First-principles data

PBEsol on HSE06 geometries predicts that technetium substituting for aluminum (TcAl) in aluminum nitride (AlN) (charge +1, spin 1/2, about Cs symmetry, nucleus: Al with 4 N at 1.86 to 1.92 Å, 3.14 Å from the atom with the most spin, mean of 2 alike) (remark: the isotropic part lacks core polarization) has an isotropic ²⁷Al hyperfine coupling a of 6.27 MHz and an axial ²⁷Al hyperfine coupling b (A∥ = a + 2b) of 1.20 MHz.
r²SCAN on HSE06 geometries gives the lanthanum-zirconium pair (LaAl–ZrAl) in alpha-aluminum oxide (charge 0, spin 1/2, about C3 symmetry, nucleus: Al with 6 O at 1.83 to 2.00 Å, 2.89 Å from the atom with the most spin, mean of 3 alike) (remark: the isotropic part lacks core polarization) an isotropic ²⁷Al hyperfine coupling a of 4.29 MHz and an axial ²⁷Al hyperfine coupling b (A∥ = a + 2b) of 0.45 MHz.